First-principles data

Task: estimate the r²SCAN result for CrB-type TiB.
Answer: density 4.60 g/cm³, E_hull (compound itself excluded from the hull) -14 meV/atom, cohesive energy 6.33 eV per atom and electronic density of states at the Fermi level N(E_F) 0.46 per eV per atom
As measured, TiB (Pnma) has a density of 4.52 g/cm³ and a cohesive energy of 279 kcal/mol (298 K).

Q: What does r2SCAN+rVV10 give for K2TlInTe4 (I-42m)?
A: The density is 5.52 g/cm³, the E_hull (compound itself excluded from the hull) is 4 meV/atom and the cohesive energy is 2.88 eV per atom.

Task: estimate the r2SCAN+rVV10 result for CsInTe2 (I-4m2).
Answer: density 5.29 g/cm³, E_hull (compound itself excluded from the hull) 42 meV/atom and cohesive energy 2.99 eV per atom

Q: What does r2SCAN+rVV10 give for LiSbO2 (C2/c)?
A: The density is 4.43 g/cm³, the E_hull (compound itself excluded from the hull) is 57 meV/atom and the cohesive energy is 4.25 eV per atom.

Q: What does rev-vdW-DF2 give for Mg2P2Se6 (R-3)?
A: The density is 4.06 g/cm³ and the E_hull (compound itself excluded from the hull) is -63 meV/atom.

Q: What does r²SCAN give for ThGeMoO7 (R3m)?
A: The density is 3.54 g/cm³ and the cohesive energy is 6.08 eV per atom.

Task: estimate the r2SCAN+rVV10 result for Ca(SCN)2 (C2/m).
Answer: density 1.95 g/cm³ and cohesive energy 5.29 eV per atom

Q: What does r²SCAN give for IrGeAs (Pmn2_1)?
A: The density is 11.03 g/cm³, the E_hull (compound itself excluded from the hull) is 6 meV/atom and the cohesive energy is 5.03 eV per atom.

Q: What does r2SCAN+rVV10 give for KCuSe (P6_3/mmc)?
A: The density is 4.27 g/cm³ and the cohesive energy is 3.39 eV per atom.

Q: What does r2SCAN+rVV10 give for Lu2CCl2 (P3m1)?
A: The density is 7.20 g/cm³, the E_hull (compound itself excluded from the hull) is 74 meV/atom and the cohesive energy is 5.71 eV per atom.

Q: What does r2SCAN+rVV10 give for CaAuBi (F-43m)?
A: The density is 9.15 g/cm³, the E_hull (compound itself excluded from the hull) is -94 meV/atom, the cohesive energy is 3.65 eV per atom and the electronic density of states at the Fermi level N(E_F) is 0.09 per eV per atom.

Q: What does r2SCAN+rVV10 give for ScBeB (P-6m2)?
A: The density is 3.04 g/cm³, the E_hull (compound itself excluded from the hull) is 177 meV/atom, the cohesive energy is 5.17 eV per atom and the electronic density of states at the Fermi level N(E_F) is 0.48 per eV per atom.